At the rev-vdW-DF2 level, the band of the rock of CH3 bonded to Si (the highest in wavenumber of 3 such; 3 modes per cell) at the reacting site before the step O-SiMe3* + MgCp2 → O-Mg(C5H5)* + Si(C5H5)Me3 (earlier: SiMe3(NMe2) binds at O-H and loses NMe2 as HNMe2) on α-cristobalite SiO2(101) surface with 4.9 single silanol groups per nm² (simulation cell of 1.6 nm²) (remark: not checked against measurements) shows an I_IR per cell (E ⊥ surface) of 37 km/mol. According to r2SCAN ΔSCF on r2SCAN+rVV10 geometries, a surface Ga atom (bonded to 3 N, and to Cl of the adsorbate; 0.1 Å below the adsorbate-free surface's top heavy atom) beside intact adsorbed SiMe3Cl on clean (10-10) surface of GaN (adsorbate coverage of 1.01 per nm²) (remark: its lab check passed, but had no case like this; at best metastable, as a reacted form is lower) has a Ga 2p3/2 core-level shift with respect to the substrate line of 0.58 eV, an initial-state part of BE(Ga 2p3/2) − BE(substrate Ga 2p3/2) of 0.53 eV and a final-state term of ΔE_B(Ga 2p3/2) relative to the substrate peak of 0.05 eV. According to DFT (r2SCAN), an O atom (bonded to 2 Ga and 1 Zn; 3.24 Å from the defect) at an O vacancy with one H 4.0 Å away (charge -1; as H on metal; the missing O was bonded to 2 In and 1 Ga; the metals nearest to the vacant site are Zn at 1.7 Å, In at 2.0 Å, In at 2.5 Å, Zn at 3.0 Å and Ga at 3.5 Å) in amorphous InGaZnO4 (cooled at 270 K/ps) (remark: such values missed their lab check; a learned potential made the glass; it may ionize in a larger cell; metals trap two of the electrons, and in HSE06 such forms are almost never as stable as charge +1) has a C_Q(¹⁷O) of 5.40 MHz and an electric field gradient asymmetry parameter of 0.22. According to harmonic transition-state theory on optB88-vdW//rev-vdW-DF2, the reaction O3* → O2* + O* on Ir(111) precovered with 1.9 hfac per nm² (1.61 nm² cell, hfac: hexafluoroacetylacetonate) (remark: the same calculation in rev-vdW-DF2 missed its lab check on clean surfaces' barriers; no saddle, as the path falls straight to the products) has a lg(k_rev/s⁻¹) at 300 °C, site-normalised, unit coverages of -4.2 and a decadic logarithm of the reactive sticking coefficient at 300 °C in the absence of blocking by the layer of 0.0. At the PBEsol on HSE06 geometries level, a Fe_B center in cubic BN (charge 0, spin 5/2, about Td symmetry, nucleus: Fe with 4 N at 1.81 Å, part of the defect and with the most spin) shows a local spin population from Voronoi analysis of 3.622 electrons. At the DFT-PBEsol level, (B, H) co-doped rutile TiO2 (1 Ti-site B and 1 interstitial H in 16 f.u.) (energetically most favorable arrangement found, stress-free (P1), referred to the ideal rutile cell with a ≤ b) (remark: not checked against measurements; the rutile cell can't hold a distortion that may lower it; the cell is polar, so this may be a frozen ferroelectric's response; undoped rutile TiO2 comes out much too soft; includes local shifts around the defects) shows an ionic dipole moment per unit volume from formal charges of 20.4 μC cm⁻². At the hybrid DFT (HSE06) level, polar orthorhombic (Pca21) Hf0.75Zr0.25O2 with Ga on 12.5% of the cation sites and compensating vacancies on 3.12% of the O sites (stress-free, one quasi-random Hf21Zr7Ga4O62 cell) (remark: the polar phase is strongly distorted) shows a ⟨ε^S⟩, static relative permittivity of 23.1, a static dielectric tensor component ε_11 at fixed strain, with 1 along the long axis a of 19.0, a static dielectric constant along b at fixed strain of 24.0 and a static dielectric constant along the polar c axis at fixed strain of 26.2. According to rev-vdW-DF2 on r2SCAN+rVV10 geometries, a single P atom on a pristine freestanding 1H-MoS2 monolayer (landing-site geometry) has a total magnetization of 1 μ_B.